First-principles data

## a-InGaZnO<sub>4</sub>, In atom (bonded to 4 O and 1 H; to 5 O without the defect; 1.83 Å from the defect) at an O vacancy holding one H (charge +1; as H on metal; the missing O was bonded to 3 In and 1 Zn; nearest metals Zn at 1.9 Å, In at 2.0 Å, In at 2.4 Å, In at 2.4 Å and Ga at 3.5 Å)
HSE06 on r2SCAN geometries results
remark: such values missed their lab check, which had only other elements; a learned potential made the glass
¹¹⁵In NMR quadrupolar coupling parameter C_Q: 93 MHz